{"compound": "elementary step SiHCl3* → SiCl3* + H* on NiSi2(111) (Si termination) with CH2CHCH2 pre-adsorbed at 5.2 per nm²", "system": "surface cell area 1.15 nm²", "method": "harmonic transition-state theory on optB88-vdW//rev-vdW-DF2", "remark": "the same calculation in rev-vdW-DF2 missed its lab check on clean surfaces' barriers; the layer has a lower arrangement that the search missed; the surface itself rearranges; the search may have missed a lower arrangement of the layer; no saddle was found on the path; may be too fast, as any rise to the separated fragments isn't counted", "log10 of the reactive uptake coefficient at 300 °C, excluding site blocking by the layer": -5.9}
{"compound": "TMCS adsorbed on a bare IrO2(110) surface", "system": "coverage 0.83 × 10¹⁴ cm⁻², molecular state", "method": "r²SCAN+rVV10", "remark": "the thin slab distorts; at best metastable, as a reacted form is lower in r2SCAN+rVV10", "adsorption-induced deformation energy of the surface [eV]": 0.17, "molecular deformation energy on adsorption [eV]": 0.26, "adsorbate-surface interaction energy E_int at the adsorbed geometry [eV]": -2.59, "E_ads,nl (nonlocal dispersion part of the adsorption energy) [eV]": -0.56}
{"compound": "(Al_Mg)_2(Li_Mg)_2 in rock-salt MgO, 16-f.u. cell", "system": "minimum-energy arrangement found, unstressed, SG P4/mmm, axes of the pseudocubic cell labeled a ≤ b ≤ c, single domain, T = 0 K, fixed strain", "method": "r²SCAN+rVV10 with PBEsol's Born charges and ε∞", "remark": "not checked against measurements; r2SCAN+rVV10 misses the rise in permittivity seen in real (Be,Mg)O films", "a-axis large-signal dielectric constant κ for a ±1 MV/cm field swing": 15.8, "electric-field-induced polarisation in the a direction at 1 MV/cm [μC/cm2]": 1.31, "energy-storage density W at E = 1 MV/cm (E ∥ a) [J/cm³]": 0.65}
{"compound": "diantimony tritelluride", "system": "primary knock-on tellurium atom, tetradymite, CN = 6 (Sb), 140-atom cell, T = 0 K, r2SCAN+rVV10 cell parameters, knock-on direction ≈3° off [10-10] and 36° off the line to a bonded neighbour, straight path missing the Sb atom 2.6 Å ahead by 1.9 Å, E_PKA = 10.9 eV, single trajectory", "method": "RPBE on r²SCAN geometries", "remark": "not checked against measurements", "maximum potential energy along the trajectory relative to the perfect crystal [eV]": 7.80}
{"compound": "Hf diffusion along the Σ11 (113)[1-10] symmetric tilt grain boundary in fcc Cu", "method": "DFT (PBEsol)", "remark": "the same calculation in r2SCAN missed its lab check", "excess energy of Hf on a substitutional site over the most favorable Hf configuration there [eV]": 0.00, "relative energy of the substitutional Hf–vacancy pair on Cu sites, referenced to the most stable Hf state there [eV]": 0.23}
{"compound": "elementary step CH2CHCHCH2* → CH2CHCHCH* + H* on Si-terminated MoSi2(10-11) (hexagonal phase)", "method": "r²SCAN+rVV10//rev-vdW-DF2", "remark": "the same calculation in rev-vdW-DF2 missed its lab check", "transition-state energy relative to the adsorbed reactant [eV]": 0.56, "ETS − E(gas-phase reactant) [eV]": -1.22}
{"compound": "gaseous PH(tBu)", "system": "name: (tert-butyl)hydridophosphorus", "method": "binary-encounter-Bethe (BEB) theory on G0W0 levels//ωB97X-D3(BJ)", "remark": "not checked against measurements", "Maxwellian EII rate coefficient at kT_e = 2 eV [m³/s]": 4.7e-16, "Maxwellian EII rate coefficient at kT_e = 3 eV [m³/s]": 3.6e-15, "Maxwellian EII rate coefficient at kT_e = 5 eV [m³/s]": 2.3e-14, "Maxwellian EII rate coefficient at kT_e = 10 eV [m³/s]": 1.2e-13}
{"compound": "cubic zinc monosulfide", "system": "Pb_Zn defect, net magnetization 1 μB (q = +1), 0 μB (q = 0)", "method": "hybrid DFT (HSE06)", "trap level Et − Ev (+/0) [eV]": 1.14, "trap depth Ec − Et (+/0) [eV]": 2.24}